{"compound": "LuAlN2", "space_group": "I41/amd", "system": "keeping the YAlN2 lattice", "method": "revPBE", "calculated electronic band gap [eV]": 1.3}
{"compound": "TaW", "space_group": "Cmmm", "system": "biaxially strained by +2.4% in the (001) plane", "method": "LAK", "D(E) averaged from about 0.2 eV below to about 0.2 eV above EF [states/eV per atom]": 0.712, "mean carrier speed at the Fermi energy [10⁵ m/s]": 6.237, "strain energy [meV per atom]": 20.68, "mean in-plane stress σ∥ (positive = tensile) [GPa]": 7.674}
{"compound": "InGaZnO4", "space_group": "R3m", "system": "uniaxial strain ∥ [1-100]: -0.75%", "method": "PET-OMat-S (machine-learned potential)", "volume [Å^3/atom]": 12}
{"compound": "rutile TiO2", "space_group": "P42/mnm", "system": "+0.5% biaxial strain in the (001) plane", "experiment": "unstrained TiO2 (rutile, P42/mnm): band gap = 3.05 eV (crystalline)", "method": "DFT (r2SCAN)", "calculated electronic band gap [eV]": 2.2}